AlB2-type HfB2 [P6/mmm] by HSE06 hybrid DFT → density of states within about 0.4 eV of the Fermi level 0.087 states/eV per atom